DFT results

r²SCAN with semicore states predicts that an O atom (bonded to 2 Ga and 1 Zn at 1.83 to 1.95 Å) in low-density a-InGaZnO4 model with ρ = 4.75 g·cm⁻³ (quenched sample no. 8, free of defects) (remark: such values missed their lab check; a learned potential made the glass; the sign means little, as η is near 1) has a ¹⁷O quadrupolar coupling constant C_Q of -5.10 MHz.